Calculated properties

compound; space group; system; method; remark; result
α-alumina; #167; Bi at the Al position, spin magnetic moments of 0 and 1 μB in charge states 0 and -1, respectively; HISS; this method missed its lab check; "charge-state transition level (0/-) referenced to the VBM 7.72 eV; charge-state transition level (0/-) under the CBM 1.73 eV"
amorphous indium-gallium oxide (1:2 In:Ga); -; "In atom (bonded to 4 O; to 5 O without the defect; 2.86 Å from the defect) at an O vacancy holding two H (charge 0; as two H on metals; the missing O was bonded to 2 In and 1 Ga; nearest metals Ga at 1.9 Å, Ga at 2.7 Å, In at 2.9 Å, Ga at 3.2 Å and In at 3.3 Å)"; r²SCAN; "such values missed their lab check, which had only other elements; a learned potential made the glass"; "¹¹⁵In nuclear quadrupole coupling constant (C_Q) -180 MHz; electric field gradient asymmetry parameter 0.64"
heteroepitaxial Si₀.₅Ge₀.₅ on Si(001) constrained to the substrate's in-plane lattice constant; -; "Si atom (bonded to 3 Si at 2.34 to 2.35 Å and 1 Ge at 2.38 Å; 4.6 Å from the defect's centre; 7.7 Å into the Si0.5Ge0.5 from the other interface) at interstitial H (charge -1; 7.9 Å into the Si0.5Ge0.5 from the interface) in a stack"; r²SCAN ΔSCF on HSE06 geometries; "atoms' shifts narrowly missed their lab check; one small model of the interface; the frozen core made Si's shifts 12% too large in test molecules"; defect-induced shift in the Si 2p binding energy of the same atom -0.20 eV
rearranged, initially bare m-ZrO₂(001) slab with O replaced at an areal density of 5.6 nm⁻² by 2 Br per O; -; reaction O(surface) + Br2(g) → 2 Br(surface) + 1/2 O2(g), 1.07 nm² supercell; HSE06//r²SCAN+rVV10; "not checked against measurements; a rebuilt layer, which a real surface needn't reach"; mean energy change of the reaction on going from zero to this coverage 0.56 eV
molybdenum; #229; periodically ordered alloy containing 1 Mn_Mo per 16 Mo lattice sites, charge-neutral Mo₁₅Mn cell with Pm-3m symmetry, uniaxial tensile loading along [100], all other stress components relaxed to zero; r²SCAN; -; "true stress at 1% elongation 3.59 GPa; true stress at 2.5% elongation 8.58 GPa; true stress at 5% elongation 15.8 GPa; true stress at 7.5% elongation 21.7 GPa; true stress at 10% elongation 25.9 GPa; true stress at 12.5% elongation 27.7 GPa"
low (α) cristobalite SiO₂(101) with 4.9 Si-H per nm²; -; "O atom (in HO2; bonded to O, and to Si of the surface) of reacted O2 (turned into HO2 (with H from the slab, on Si)), surface coverage 0.61 nm⁻²"; r²SCAN ΔSCF on r²SCAN+rVV10 geometries; "its lab check passed, but had no case like this; other products may be lower; less sure, as electrons probably drifted into a level that the hole pulls down"; "binding energy E_b of the oxygen 1s level with respect to the vacuum level of the surface without adsorbates (calibrated to one measured line) 538.98 eV; O 1s binding energy shift relative to the substrate peak 1.25 eV; O 1s final-state shift vs. the substrate line 0.06 eV"
hydroxylated wurtzite ZnO(0001), with 5.6 bridging OH per nm²; -; ordered monolayer of the aminosilane C16H37NSi (O-H* + R-SiMe2(NMe2) → O-SiMe2R* + HNMe2, R = dodecyl), 1-molecule cell, 2.77 molecules/nm²; rev-vdW-DF2; "this kind of calculation missed its lab check; the polar slab has an unscreened field; such changes were mostly too negative"; change in work function after coating, taken as the vacuum-level step with band bending neglected 0.77 eV
monoclinic HfO2(001) on amorphous SiO2; -; "Hf atom (bonded to 4 O at 1.94 to 2.23 Å and 1 Hf at 3.23 Å; 1.7 Å from the defect's centre; 1.0 Å into the monoclinic HfO2 from the interface) at an O vacancy (charge 0; 0.8 Å into the monoclinic HfO2 from the interface) in a stack"; r²SCAN ΔSCF on HSE06 geometries; "atoms' shifts narrowly missed their lab check; one small model of the interface; the frozen core made Hf's shifts 21% too large in test molecules"; Hf 4f XPS peak shift on the binding-energy scale, measured from the mean position inside the defect-free monoclinic-phase HfO₂ -0.73 eV